DFT results

Q: What does HSE06 give for the (010) surface of TlHfSe2Cl in P21/m (11.3 Å film)?
A: The ionization potential is 5.95 eV.

Task: estimate the optB88-vdW result for an isolated sheet of SbAt₃ in R3̄ (3 ML).
Answer: ionization potential 5.91 eV

Task: estimate the PBEsol result for a (001) surface slab of BiF₂Cl (~14 Å thick, indexed on the ordered crystal's axes).
Answer: ionization potential 7.94 eV

Q: What does r2SCAN give for the (110) Sr₂CaBN₃ surface in P4/mmm (10.4 Å thick layer)?
A: The ionization potential is 2.61 eV.

Task: estimate the r²SCAN+rVV10 result for a neutral chlorine vacancy defect in a sheet of CuC₄N₂H₄Cl₂ (26-atom supercell) (remark: doubtful).
Answer: ionization potential 3.90 eV

Task: estimate the PBEsol result for the (100) YAgS₂ surface in P2/m (6.5 Å thick layer).
Answer: ionization potential 5.04 eV

Q: What does OFR2 give for an isolated sheet of sodium hexachloropalladate?
A: The ionization potential is 7.74 eV.

Q: What does r²SCAN+rVV10 give for an isolated sheet of Sc₂BiSbTe₆ in Pm (1-layer slab) (remark: doubtful)?
A: The ionization potential is 4.82 eV.

Task: estimate the PBEsol result for the (110) InHBr surface in C2/m (12.7 Å thick layer) (remark: doubtful: the cells may differ in a second way, such as a distortion that only some of them made, so their differences needn't come from the stated change).
Answer: ionization potential 5.50 eV

Task: estimate the r2SCAN result for the (001) B1 sodium hydride surface (9.6 Å thick layer).
Answer: ionization potential 4.42 eV

Q: What does PBEsol give for the (112̄0) CuZnAs surface in P6₃mc (8.2 Å thick layer)?
A: The ionization potential is 4.56 eV.

Q: What does PBEsol give for the (100) surface of AgSbS2 in Pnma (15.4 Å film)?
A: The ionization potential is 5.46 eV.

Task: estimate the r2SCAN result for the (010) surface of Ca2VO4 in Pbam (9.2 Å film).
Answer: ionization potential 3.02 eV

Task: estimate the r2SCAN result for the (110) thortveitite-type calcium pyroarsenate surface (5.5 Å thick layer) (remark: doubtful: the cells may differ in a second way, such as a distortion that only some of them made, so their differences needn't come from the stated change).
Answer: ionization potential 7.04 eV

Q: What does HSE06 give for a (11-20) film of ScCuO2 (about 10 Å thick)?
A: The ionization potential is 4.89 eV.

Q: What does rSCAN give for an isolated sheet of CdCl2-type magnesium dichloride (4 ML)?
A: The ionization potential is 8.56 eV.